tetragonal Al3Rh (space group P4_2/mnm, No. 136), neutral Va(Rh) center, simulation box of 32 atoms
functional: MS0
electronic DOS in a window of about ±0.4 eV centered on the Fermi energy: 0.228 states/eV per atom

WZn6 (space group Fm-3m), Ta substituting for W, 1 in 4
functional: r²SCAN
electronic DOS in a window of about ±0.4 eV centered on the Fermi energy: 0.500 states/eV per atom

monoclinic ordered Sn0.25Ge0.75 (space group Cm, No. 8), In(Ge) center (site 10 of 12), 1 out of 36
functional: optB88-vdW
electronic DOS in a window of about ±0.4 eV centered on the Fermi energy: 0.118 states/eV per atom

orthorhombic Ga3Cu3Ti2Hf (space group Amm2, No. 38)
functional: r2SCAN+SOC
electronic DOS in a window of about ±0.4 eV centered on the Fermi energy: 0.470 states/eV per atom
ΔE_mix vs. P-62m HfCuGa and P-62m TiCuGa: 3.999 meV atom⁻¹